First-principles data

## CCCCC(a) → CCC(a) + C2(a) at the Si-terminated CoSi2(111) surface
harmonic transition-state theory on rev-vdW-DF2 results
remark: this method missed its lab check on barriers; the surface itself rearranges
log10 of the forward rate coefficient in s⁻¹ at 200 °C: -3.4
log10 of the forward rate coefficient in s⁻¹ at 300 °C: -0.5
log10 of the forward rate coefficient in s⁻¹ at 400 °C: 1.6
log10 kb (s⁻¹ per site, unit coverages) at 300 °C: 6.1

## the reaction CH3N(CH)CH2CN(CH)CH3* → CH3N(CH)CCH2* + CH3NCH* on Al/Co-terminated CoAl(110)
harmonic transition-state theory on RPBE//rev-vdW-DF2 results
log10 of the forward rate coefficient in s⁻¹ at 200 °C: 8.2
log10 of the forward rate coefficient in s⁻¹ at 300 °C: 9.0
log10 of the forward rate coefficient in s⁻¹ at 400 °C: 9.6
log10 kb (s⁻¹ per site, unit coverages) at 300 °C: -1.6